C17H12F4O [P-1] / r²SCAN+rVV10 / mean Bader charge (C): 0.20 e / mean Bader charge (H): 0.04 e / mean Bader charge (O): -1.14 e / mean Bader charge (F): -0.68 e
VFe4 [I4/m] / DFT (r2SCAN) / log moment slope with log volume: 0.92 / hydrostatic bulk modulus: 166 GPa
MnRh2Ir8 [C2/m] / DFT (r2SCAN) / electrons per atom (filled shells, Mn 3d): 5.6 / band centre from the Fermi level (filled shells, Mn 3d): -2.98 eV / electrons per atom (filled shells, Rh 4d): 8.2 / band centre from the Fermi level (filled shells, Rh 4d): -3.35 eV / electrons per atom (filled shells, Ir 5d): 7.8 / band centre from the Fermi level (filled shells, Ir 5d): -3.80 eV
YSc5Mg4 [P4/mmm] / DFT (r2SCAN) / net moment: 0.03 μB/atom
Rb4Cu3Br10 [I4/mmm] / r²SCAN+U+rVV10 / nearest neighbours (Cu–Br): 2.54 Å / nearest neighbours (Rb–Br): 3.40 Å
ScHfZnAl [P4mm] / DFT (r2SCAN) / bulk modulus: 101 GPa
Ca3Ga2Al9 [Immm] / DFT (r2SCAN) / field gradient Vzz (Ga): 3.77 ×10²¹ V/m² / field gradient's asymmetry (Ga): 0.11 / quadrupole coupling size (Ga): 15.6 MHz / highest NQR line (Ga): 7.81 MHz
Pt2Si3 [Pnma] / DFT (r2SCAN) / nearest neighbours (Si–Si): 2.37 Å / nearest neighbours (Pt–Si): 2.40 Å